HSE03 predicts that LiY2Cu2 in P4/mbm has a theoretical VBM–CBM gap of 0.00 eV.

PBEsol+SOC predicts that hexagonal Cu$_2$Fe$_3$Ho in P6/mmm has a D(E) averaged from about 0.2 eV below to about 0.2 eV above E$_F$ of 1.747 states/eV per atom, a largest single-site spin moment (m$_{max}$) of 3.413 μ_B and a largest magnitude of the atomic orbital moment μ$_L$ of 3.989 μ_B.

PBEsol predicts that tetragonal ZrPb$_2$O$_2$Se$_2$ in I4/mmm has an elastic Debye temperature θ$_D$ of 292.9 K.

r2SCAN-L predicts that hexagonal Al$_3$Pd$_2$Hf$_3$ in P$\bar{6}$2m (-3% [1$\bar{1}$00] uniaxial strain) has an atomic volume of 18.1 Å³ per atom.

evGW0@r2SCAN gives orthorhombic HgCd$_5$STe$_5$ in Pmm2 a theoretical minimum direct band gap of 1.176 eV and a median energy of optical transitions of 4.956 eV.

PET-OMat-S (machine-learned potential) predicts that Fe2GaC in P-6m2 has an atomic volume of 10.7 Å³ per atom.

PBEsol+DMFT gives tetragonal CrTi$_4$CN$_4$ in I4mm a maximum PM-phase persistent d-shell moment of 2.218 μ_B and a maximum short-time (τ = 0) d-shell moment of 2.667 μ_B.

PET-OMAD-S (machine-learned potential) predicts that hexagonal GaTa$_3$C$_2$ in P6$_3$/mmc has a formation energy per atom of -0.62 eV atom⁻¹.